[MACE-MPA-0 (machine-learned potential)] monoclinic SrSnSb2O8 (C2/m): V/N = 16.1 A^3/atom